DFT results

[vdW-DF-C09] MgHgO2 in R-3m: elastic tensor component C44 = -6.41 GPa
[HSE06] Pb2ZnS3 in Cmcm: E_f = -0.54 eV per atom
[LDA] Ag2ScGaSSe3 in P1: E_f = -0.73 eV per atom
[PBEsol+SOC] rhombohedral LaFeO3, ε = -3% along [0001], all other strain components zero: density of electronic states g(E) within roughly 0.2 eV on either side of the Fermi level = 0.635 states/eV per atom, largest atomic spin magnetic moment = 2.897 μB, maximum absolute site-resolved orbital moment m_orb = 0.061 μB [observed: unstrained LaFeO3 (Pnma): ordered moment = 4.6 μB (for Fe)]
[r2SCAN] EuAs2O4I in P4/mmm (remark: without LO-TO splitting): highest-frequency Γ mode without LO–TO splitting = 481 1/cm
[PET-OMAD-S (machine-learned potential)] CaRuSi2 in P4/mmm: bulk modulus K = 112 GPa
[PET-OMat-S (machine-learned potential)] Sc4RuAg3 in P4/mmm: lowest zone-center optical phonon frequency (negative if imaginary) = 57.79 1/cm
[HSE06] CdCN2 in I-42d, +0.75% (100) biaxial strain: calculated lowest direct bandgap = 4.101 eV, strain energy = 0.409 meV per atom, mean in-plane stress σ∥ (positive = tensile) = 0.518 GPa
[r2SCAN] Ge3Si7 in Imm2, on the lattice of Sn3Si7: average nearest-neighbor distance = 2.489 Å, Ge-site bond length averaged over the 4 nearest neighbours = 2.526 Å
[PBEsol] MnFe3 in P63/mmc (remark: doubtful): net magnetic moment μ = 0.11 μB/atom
[MS2] Ti6InSn in P-6m2, lattice fixed to that of Ti6InGe: density of electronic states g(E) within roughly 0.2 eV on either side of the Fermi level = 0.773 states/eV per atom
[rVV10] InAl2Te3 in C2/m (remark: without LO-TO splitting): highest-frequency Γ mode without LO–TO splitting = 398 1/cm
[HSE06] VHfTaO6 in P42nm: net magnetic moment μ = 0.22 μB/atom
[PBEsol] HgZn4SSe4 in R3m: volume = 22.9 A^3/atom
[PBEsol] Sc2Te in I4/mmm, +3% (001) biaxial strain: volume = 22.7 A^3/atom
[r2SCAN+rVV10] Hf2SnS4Se2 in P3m1: calculated lowest direct bandgap = 1.638 eV
[r2SCAN] VCu in Pm-3m, lattice fixed to that of VRu: average nearest-neighbor distance = 2.586 Å, Cu-site bond length averaged over the 8 nearest neighbours = 2.586 Å
[LDA] InAl3N3Sb in Pm: E_f = -0.65 eV per atom
[LDA] Co3AlGa2 in P-3m1: density of electronic states g(E) within roughly 0.4 eV on either side of the Fermi level = 0.594 states/eV per atom
[PBEsol] Al5As2Sb3 in R-3m (remark: without LO-TO splitting): highest-frequency Γ mode without LO–TO splitting = 285 1/cm
[PBEsol] PbGe in Cm: volume = 27.8 A^3/atom
[SevenNet-0 (machine-learned potential)] LaNiAs in P63/mmc: volume = 20.8 A^3/atom
[PBEsol] Cu2AuIn2 in P3m1: resistivity ρ at 300 K = 7.8 micro-ohm cm
[MACE-MPA-0 (machine-learned potential)] CuSc2ZrO in P4/mmm: arithmetic mean of the Voigt and Reuss shear moduli = 53.82 GPa, modulus of elasticity (Hill average) = 138.6 GPa, elastic tensor component C11 = 164.8 GPa, elastic tensor component C12 = 77.19 GPa, elastic tensor component C13 = 77.61 GPa, elastic tensor component C33 = 186.1 GPa
[PBEsol] Ga2B2N2SbAs in Cm: E_f = -0.08 eV per atom
[PBEsol+DMFT] CrPtS2 in R-3m: largest paramagnetic-state d-shell local moment at long times = 0.957 μB, largest equal-time local magnetic moment of any d shell = 2.122 μB, quasi-particle mass in units of the bare band mass = 1.751
[r2SCAN] Ba2TlTaO6 in Fm-3m: mass density = 8.379 g/cm^3, average nearest-neighbor distance = 2.208 Å, unit-cell edge length a = 8.431 Å, Ba-site bond length averaged over the 12 nearest neighbours = 2.983 Å [observed: a = 8.42 Å (ordered perovskite)]
[r2SCAN] Zr2WTi3 in R-3m: volume = 19.0 A^3/atom
[r2SCAN+D3(BJ)] ZrTiVS6 in Cm: density of electronic states g(E) within roughly 0.2 eV on either side of the Fermi level = 0.219 states/eV per atom, spin polarisation in the vicinity of the Fermi level = 89.56 %, largest atomic spin magnetic moment = 1.073 μB
[GFN1-xTB (tight binding)] B2PAs in P-4m2, at a pressure of 8 GPa: calculated lowest direct bandgap = 1.515 eV
[r2SCAN] Rb3ReO4 in I-42m, lattice fixed to that of Cs3ReO4 (remark: doubtful: two programs disagree under PBEsol): optical birefringence (extraordinary minus ordinary) = -0.036
[r2SCAN] ilmenite-type CdSnO3, -1.5% strain applied along the [11-20] axis: total (electronic + ionic) dielectric constant = 11.5